Calculated properties

Formula; Symmetry; Case; Functional; Result
SrAsP2; P-1; on the lattice of BaAsP2; GW (G₀W₀@r²SCAN); calculated VBM–CBM gap 1.37 eV
neptunyl difluoride; R-3m; +3% uniaxial strain along [11-20], other dimensions held; rVV10; magnetic moment 0.20 μB per atom